formula & space group & case & functional & harmonic wavenumber [cm-1] \\
\hline
wurtzite AlN & P6$_{3}$mc & defect pair of a nitrogen interstitial and a nitrogen interstitial, charge -2, Cs symmetry, local vibrational mode: the 2nd highest of 2, an asymmetric N-N-Al stretch & PBEsol at r²SCAN's lattice & 1021 \\